First-principles data

Crystal  Space group  System  lab value  Functional  Remark  Result
tetragonal PdPt9  No. 83  -  -  r²SCAN  the magnetic order is undecided  largest atomic magnetic moment 0.27 μ_B; spontaneous magnetization 0.19 T; magnitude of the spin polarization at the Fermi level 16 %; energy change from FM to the most stable non-FM ordering 1 meV per magnetic atom
monoclinic NRb  No. 12  -  -  r2SCAN+rVV10  -  mass per unit volume 2.32 g cm⁻³; signed distance to the hull of all other phases (positive above) 11 meV per atom; E_coh 2.99 eV per atom; density of states at the Fermi level 0.38 per eV per atom
cubic HgMg6O8  No. 225  -  -  r²SCAN  -  shear modulus of elasticity 94 GPa; elastic modulus 228 GPa
(111) tetragonal B2Ir5Sc2Sn surface  No. 127  -  -  r²SCAN  -  WF 4.0 eV
tetragonal BaCr2F12Mn2  No. 115  -  -  r²SCAN  -  net spin moment 0.9 μB/atom
rhombohedral B18Hf2MnTi6  No. 166  -  -  r²SCAN  -  formation energy from the elements -1.0 eV per atom
BaMnSbSe4  Pnnm  -  -  r²SCAN  -  mass per unit volume 4.56 g cm⁻³; signed distance to the hull of all other phases (positive above) 28 meV per atom; E_coh 3.63 eV per atom
HfTi2O6  P21/c  -  -  r²SCAN  -  formation energy from the elements -3.5 eV per atom
tetragonal AuF2Sb  No. 140  -  -  r2SCAN+rVV10  -  net spin moment 0.0 μB/atom
LiMnPtSn  F-43m  -  -  r²SCAN  -  mean atomic volume 16 A^3/atom
monoclinic Co6InN3  No. 8  -  -  r²SCAN  -  formation energy from the elements 0.2 eV per atom
NaCdBi  Pnma  -  -  r2SCAN+rVV10  -  incompressibility 32 GPa
(01-18) rhombohedral CrITe surface  No. 160  -  -  r2SCAN+rVV10  may be polar  surface energy 0.5 J m-2
monoclinic As2C2Ca  No. 6  -  -  r²SCAN  -  formation energy from the elements -0.5 eV per atom
monoclinic Bi3Sb5Se9Te3  No. 11  -  -  r2SCAN+rVV10  -  mass per unit volume 6.37 g cm⁻³; E_coh 2.96 eV per atom
monoclinic FeO5ScTa  No. 14  -  -  r2SCAN+U  -  formation energy from the elements -3.0 eV per atom
orthorhombic Cu8Ga3Ti5  No. 47  -  -  r²SCAN  -  mass per unit volume 7.32 g cm⁻³; signed distance to the hull of all other phases (positive above) 51 meV per atom; E_coh 4.16 eV per atom; density of states at the Fermi level 0.30 per eV per atom
tetragonal AlCrGa2Ru4  No. 141  -  -  r²SCAN  -  largest atomic magnetic moment 2.42 μ_B; spontaneous magnetization 0.15 T; magnitude of the spin polarization at the Fermi level 51 %; energy change from FM to the most stable non-FM ordering 15 meV per magnetic atom
BiGeS4  P-1  -  -  r²SCAN  -  mass per unit volume 3.80 g cm⁻³; signed distance to the hull of all other phases (positive above) 55 meV per atom; E_coh 3.32 eV per atom
Co2RhBi3  P63/mcm  -  -  r2SCAN+rVV10  -  mean atomic volume 20 A^3/atom
Zr3RuO  Cmcm  -  -  r²SCAN  -  net spin moment 0.0 μB/atom
monoclinic RhTe4Zr  No. 13  -  -  r2SCAN+rVV10  -  mean atomic volume 28 A^3/atom
ZnIn2SnSb4  Pc  -  -  r2SCAN+rVV10  -  net spin moment 0.0 μB/atom
tetragonal Fe3O4 (ferroferric oxide)  No. 141  -  Fe3O4 (magnetite (spinel), Fd-3m): bulk modulus = 183 GPa (298 K, K' fixed at 4.0)  r2SCAN+U  -  incompressibility 177 GPa
monoclinic Al4MnO8  No. 14  -  -  HSE06  -  calculated smallest direct band-gap energy Eg,dir 3.04 eV; mass per unit volume 4.33 g cm⁻³; signed distance to the hull of all other phases (positive above) 29 meV per atom
monoclinic F7FeGe  No. 14  -  -  r2SCAN+U+rVV10  -  formation energy from the elements -2.6 eV per atom
monoclinic Fe9Mn3O16  No. 6  -  -  r2SCAN+U  -  net spin moment 0.7 μB/atom
orthorhombic As4La2Sr3  No. 36  -  -  r²SCAN  -  formation energy from the elements -1.5 eV per atom
Pt2Au2ZrO5  P21/m  -  -  r²SCAN  -  mass per unit volume 11.82 g cm⁻³; E_coh 5.15 eV per atom; density of states at the Fermi level 0.09 per eV per atom
tetragonal Cu3P2Ti  No. 129  -  -  r2SCAN+rVV10  -  mass per unit volume 6.29 g cm⁻³; signed distance to the hull of all other phases (positive above) 58 meV per atom; E_coh 4.52 eV per atom; density of states at the Fermi level 0.31 per eV per atom
rhombohedral Al2O3 (aluminum oxide)  No. 166  (10-14)-oriented surface  Al2O3 (phase not stated): mean surface energy = 0.905 J/m² (face)  r²SCAN  -  surface energy 0.2 J m-2
rhombohedral CaCoTe4Zn2  No. 166  -  -  r²SCAN  -  formation energy from the elements -0.6 eV per atom